DFT results

Task: estimate the TM result for monoclinic CuCoP₂O₇ [C2, No. 5] (under 8 GPa pressure).
Answer: calculated energy band gap 0.0 eV

Q: What does BEEF-vdW give for hexagonal lutetium trifluoride (LuF₃) [P6₃/mmc, No. 194]?
A: The calculated energy band gap is 7.4 eV.

Task: estimate the HSE06+D3 result for monoclinic As₄Te₃S₃ [Cm, No. 8] (ε_biax = +2.4% in the (001) plane).
Answer: calculated lowest direct bandgap 1.289 eV, directionally averaged hole effective mass (harmonic mean) 0.803 m₀, E_strain 5.460 meV atom⁻¹ and direction-averaged in-plane stress σ_ip (positive for tension) 1.345 GPa

Task: estimate the r2SCAN+rVV10 result for monoclinic NbMoCo [Cm, No. 8] (under 7.5 GPa pressure).
Answer: density of electronic states g(E) within roughly 0.4 eV on either side of the Fermi level 0.938 states/eV per atom